intermetallic SrAgAu₂Al (I-4m2, no. 119) / r²SCAN / reflectance (450 nm) 69 % / reflectance (550 nm) 74 % / reflectance (633 nm) 74 % / reflectance (650 nm) 74 %
BaIr (P63/mmc) / r²SCAN / reflectance (450 nm) 48 % / reflectance (550 nm) 43 % / reflectance (633 nm) 48 % / reflectance (650 nm) 48 %
scandium nickel germanide Sc₆Ni₂Ge (Immm, no. 71) / r²SCAN / reflectance (450 nm) 47 % / reflectance (550 nm) 51 % / reflectance (633 nm) 51 % / reflectance (650 nm) 52 %
intermetallic NiInGa (F-43m, no. 216) / r²SCAN / reflectance (450 nm) 63 % / reflectance (550 nm) 45 % / reflectance (633 nm) 52 % / reflectance (650 nm) 54 %
Tl₂SbSe₃ (C2/m, no. 12) / r²SCAN+rVV10 / reflectance (450 nm) 57 % / reflectance (550 nm) 54 % / reflectance (633 nm) 49 % / reflectance (650 nm) 48 %
Mg3GaAl (Immm) / r²SCAN / reflectance (450 nm) 78 % / reflectance (550 nm) 77 % / reflectance (633 nm) 76 % / reflectance (650 nm) 76 %
intermetallic CaRhIr₂Al₄ (R-3m, no. 166) / r²SCAN / reflectance (450 nm) 46 % / reflectance (550 nm) 57 % / reflectance (633 nm) 54 % / reflectance (650 nm) 55 %
calcium palladium germanide Ca₃Pd₂Ge₃ (Cmcm, no. 63) / r²SCAN / reflectance (450 nm) 48 % / reflectance (550 nm) 42 % / reflectance (633 nm) 44 % / reflectance (650 nm) 43 %
dysprosium ruthenium germanide Dy₃Ru₂Ge₃ (Cmcm, no. 63) / r²SCAN / reflectance (450 nm) 43 % / reflectance (550 nm) 43 % / reflectance (633 nm) 45 % / reflectance (650 nm) 45 %
calcium platinum boride CaPt₆B₄ (P-3m1, no. 164) / r²SCAN / reflectance (450 nm) 38 % / reflectance (550 nm) 42 % / reflectance (633 nm) 52 % / reflectance (650 nm) 53 %
intermetallic La₂IrGa₇ (P-4m2, no. 115) / r²SCAN / reflectance (450 nm) 55 % / reflectance (550 nm) 63 % / reflectance (633 nm) 65 % / reflectance (650 nm) 64 %
intermetallic TaFeGa (Imma, no. 74) / r²SCAN / reflectance (450 nm) 48 % / reflectance (550 nm) 50 % / reflectance (633 nm) 54 % / reflectance (650 nm) 54 %
barium palladium gold phosphide BaPd₂AuP (P4/nmm, no. 129) / r²SCAN / reflectance (450 nm) 40 % / reflectance (550 nm) 48 % / reflectance (633 nm) 49 % / reflectance (650 nm) 48 %
Mg₂SbN (P6₃/mmc, no. 194) / r²SCAN / reflectance (450 nm) 41 % / reflectance (550 nm) 54 % / reflectance (633 nm) 47 % / reflectance (650 nm) 42 %
barium gold tin silicide BaAu₂SnSi (P4/nmm, no. 129) / r²SCAN / reflectance (450 nm) 49 % / reflectance (550 nm) 50 % / reflectance (633 nm) 46 % / reflectance (650 nm) 48 %
yttrium tin telluride Y₂SnTe (I4₁/amd, no. 141) / r²SCAN+rVV10 / reflectance (450 nm) 37 % / reflectance (550 nm) 39 % / reflectance (633 nm) 39 % / reflectance (650 nm) 39 %